## pyrite-type ZnSe2 (Pa-3, cubic), (110) surface plane, Se termination above Zn2Se2, from the bulk band edges
HSE06 results
E_vac − E_CBM: 3.9 eV

## Tb2CuGe4O12 (P-1, triclinic), (111) surface plane, GeO termination above O, from the bulk band edges
r2SCAN results
remark: 4f levels left out
E_vac − E_CBM: 5.2 eV

## Bi3O2Se3 (I4/mmm, tetragonal), (001) surface plane, Se termination above Bi, from the bulk band edges
HSE06 results
E_vac − E_CBM: 4.4 eV

## antiperovskite Ca3SnO (Pm-3m, cubic), (100) surface plane, a half-occupied layer of Ca2O termination above CaSn, from the bulk band edges
HSE06 results
remark: The ionisation energy lies outside the usual range, so it may be wrong
E_vac − E_CBM: 1.2 eV

## C24H24Cl6Cu2N4O8 (P-1), (001) surface, ending in half a plane of H over H, C (out of CH), OH, C, CuO2H2 (out of CuO2H3) and O, from the bulk band edges
r2SCAN+rVV10 results
E_vac − E_CBM: 4.1 eV

## Na4Fe2O5 (P21/c), (10-2) surface, ending in O over Na2FeO, from the bulk band edges
r2SCAN+U results
E_vac − E_CBM: 1.8 eV

## tavorite-type V(PO4)F, (111) surface plane, OF termination above F (out of OF) and PO, from the bulk band edges
r2SCAN+U results
E_vac − E_CBM: 7.6 eV

## Ba2NbF8 (Cm), (130) surface, ending in F over 2 F, from the bulk band edges
HSE06 results
E_vac − E_CBM: 3.9 eV